Computed values

We ran r2SCAN on Cd2TiO4 (space group P4322, No. 95) and found that its average volume per atom is 13.1 Å3/atom.
As measured, Ar (solid, Fm-3m) at ambient pressure has an electron mass of 0.5 m_e (from Wannier series of Xe impurity, impurity exciton spectra). When face-centered cubic Ar (at a pressure of 4 GPa) is calculated with HSE06+D3, the conduction-band effective mass is 0.48 m_e.
When BaMn2F6 (space group P-31m) (spins up-up-down) is calculated with PBEsol, the maximum spin magnetic moment on a single atom is 4.549 μB and the energy difference ΔE with respect to the FM-initialised solution is -0.141 meV per Mn atom.
When C6Br4O6Ru2 (space group C2/m, No. 12) (shear strain of +1.2% between the [100] and [010] directions) is calculated with HSE06+D3, the theoretical Eg (direct) is 3.589 eV, the energy difference ΔE with respect to the unstrained lattice is 0.031 meV per atom and the shear stress τ is 0.055 GPa.
When TaCuAl (space group Imma) is calculated with r2SCAN, the bulk modulus is 184 GPa.
When Ti4GaSiC2 (space group P-6m2, No. 187) is calculated with r2SCAN, the mass per unit volume is 4.915 g/cm³, the mean NN distance is 2.268 Å, the unit cell dimension a is 3.059 Å, the cell parameter along the c axis is 13.06 Å and the mean distance between the gallium site and the 12 closest atoms is 2.936 Å.
We ran r2SCAN on TaNb3AsP3 (space group Cm, No. 8) (at a pressure of 20 GPa) and found that its longest As–neighbour distance in the first coordination sphere is 2.539 Å and its relative change in volume ΔV/V0 is -8.361 %.
When Mg2GdCu (space group I4/mmm, No. 139) (lattice fixed to that of Mg2GdAg) is calculated with MACE-MPA-0 (machine-learned potential), the G_VRH is 11.93 GPa, the modulus of elasticity (Hill average) is 32.30 GPa, the Voigt-Reuss-Hill Poisson ratio ν_VRH is 0.353, the aggregate compressional wave velocity VP is 3.257 km/s, the vt (polycrystal) is 1.551 km/s and the Debye temperature from elastic constants is 183.9 K.
When Co6Mg3Al2Si (space group Immm) (at 1.5 GPa) is calculated with HSE06, the theoretical band gap is 0.00 eV.
When LaCoGe (space group P4/nmm, No. 129) (alternating spin-up and spin-down (110) planes) is calculated with PBEsol, the DOS within ~0.4 eV of EF is 0.814 states/eV per atom, the maximum spin magnetic moment on a single atom is 0.416 μB and the ΔE vs. the FM-initialized calculation is 10.84 meV per Co atom.
We ran PBEsol+SOC on Mn2NbB4 (space group Immm) and found that its theoretical band gap is 0.00 eV.
When CdNi2Al (space group P4/mmm, No. 123) is calculated with SevenNet-l3i5 (machine-learned potential), the E_form is -0.35 eV per atom.
We ran HSE06 on CoNiPt2 (space group P-1, No. 2) and found that its E_form is -0.40 eV per atom.
We ran OFR2 on Sc2SnTeSe4 (space group P1, No. 1) (remark: doubtful: it includes the strain energy of another functional's geometry) and found that its E_form is -0.98 eV per atom.
We ran r2SCAN on CaAgBi (space group P63mc, No. 186) (at a pressure of 4 GPa) and found that its average volume per atom is 24.8 Å3/atom.
When Pd6InSn2 (space group C2/m, No. 12) is calculated with PBEsol, the d_avg (Pd site to first-shell neighbours) is 2.833 Å.
When Ag2Mn2TiSe6 (space group P-31m, No. 162) is calculated with PBEsol, the net magnetization is 0.68 μB/atom.
When ScRhGa (space group Pnma) (on the lattice of ScRhSi) is calculated with PBEsol, the DOS within ~0.4 eV of EF is 0.634 states/eV per atom.
We ran PBEsol on Na4Al3Ge (space group Pmm2, No. 25) and found that its DOS within ~0.2 eV of EF is 0.398 states/eV per atom.
We ran AM05 on Hf2Al2C3 (space group C2/m, No. 12) (lattice fixed to that of Hf2V2C3) and found that its DOS within ~0.2 eV of EF is 0.273 states/eV per atom.
We ran HSEsol on C12H8N2O4 (space group P-1) (at 1 GPa) and found that its theoretical band gap is 3.36 eV.
When BaNbSbO6 (space group P312) is calculated with HLE17, the theoretical band gap is 2.83 eV.
We ran PBEsol on Y2S2Te (space group I4/mmm) and found that its lowest zone-centre optic mode frequency (negative when imaginary) is -45.82 1/cm, its onset energy of strong light absorption (abs. coeff. 10/μm) is 1.554 eV, its spectral reflectance at 589 nm is 32.28 %, its real refractive index (589 nm) is 3.542, its extinction coefficient at 589 nm is 0.540 and its real refractive index (193 nm) is 1.555.
When Ru4CoIr7 (space group C2, No. 5) (uniaxial strain ∥ [010]: -1.2%) is calculated with OFR2, the DOS within ~0.4 eV of EF is 0.984 states/eV per atom.